Computed values

formula & symmetry & system & observed & theory & remark & result \\
\hline
(H3O)Br·H2O & Pmc21 & - & HBr(H2O)2 (solid, P21/c): density 2.11 g/cm³ (258 K) & r²SCAN+rVV10 & - & mass per unit volume 2.22 g/cc; decomposition energy (negative if stable) 15 meV per atom; cohesive energy 3.27 eV per atom \\
Li2MoO4 (dilithium molybdate) & Fd-3m & - & - & r2SCAN & - & G-modulus 40 GPa; Young modulus 101 GPa \\
Sn2WO5 & C2/m & - & - & r2SCAN & - & mass per unit volume 6.22 g/cc; cohesive energy 5.38 eV per atom \\
WNiB & Pnma & - & - & PBE & - & B_0 314 GPa \\
Rb3NaMnCl6 & R-3m & - & - & r²SCAN+U+rVV10 & the magnetic order is undecided & total magnetic moment per atom 0.00 μ_B/atom \\
RbTlAlF5 & Pmmm & - & - & HSE06 & - & calculated VBM–CBM gap 5.82 eV \\
BaMg5Sb4 & I-4m2 & element: Ba & - & a learned potential, harmonic, on a structure that the potential relaxed and DFT didn't & - & MLIP-predicted lowest ω_opt(Γ) (< 0 if imaginary) 29 cm^-1; ω_max(Γ) (MLIP, no LO-TO splitting) 295 cm^-1; MLIP-predicted frequency of the softest cell-doubling mode (negative for an unstable mode) 16 cm^-1; imaginary soft-mode frequency from an ML potential (most negative value, 0 if none) 0 cm^-1; phonon ω_max (MLIP) 317 cm^-1; ⟨ω_ph⟩ (ML potential) 154 cm^-1 \\
NbCo4Pt5 & Pmmm & - & - & r2SCAN & - & total magnetic moment per atom 0.85 μ_B/atom \\
NbCo2Zn & Fm-3m & - & - & r2SCAN & - & B_0 179 GPa \\
LiGdSiTe4 & Pnma & - & - & r2SCAN & the magnetic order is undecided & largest atomic magnetic moment 7.03 μB; magnetic polarization J 0.00 T; min(E_non-FM) − E_FM -1 meV per magnetic atom \\
zinc-blende table salt & - & - & NaCl (Fm-3m): Young's modulus 40 GPa (polycrystal, hot forged); NaCl (halite, Fm-3m): shear modulus 14.9 GPa (isotropic polycrystal average) & PBE & - & G-modulus 3 GPa; Young modulus 10 GPa \\
Cr2SiO4 (chromium(II) orthosilicate) & Fddd & - & - & a test of r²SCAN+U's magnetic order (no splitting calculated) & - & HSE06-calculated average altermagnetic (AM) splitting of opposite-spin bands 0.000 eV \\